Calculated properties

crystal  space group  functional  remark  heat of formation [eV/atom]
rhombohedral Y₂SiSe  R3̄m, no. 166  OFR2  doubtful: it includes the strain energy of another functional's geometry  -1.4